{"compound": "α-cristobalite SiO₂ (101) with silanol number αOH = 4.9 nm⁻² (single silanols)", "system": "C atom (in a molecule with no bond to the surface; bonded to 3 H and C; one of 6 alike) of intact adsorbed Mo(NtBu)2(NMe2)2, at a coverage of 0.61/nm²", "method": "r2SCAN ΔSCF on r2SCAN+rVV10 geometries", "remark": "not checked against measurements", "core-level C 1s binding-energy shift (relative to C bonded to 3 H and C in gaseous Mo(NtBu)2(NMe2)2) [eV]": 0.59, "initial-state part of the C 1s shift (relative to C bonded to 3 H and C in gaseous Mo(NtBu)2(NMe2)2) [eV]": 1.04, "final-state (screening) part of the C 1s shift (relative to C bonded to 3 H and C in gaseous Mo(NtBu)2(NMe2)2) [eV]": -0.45}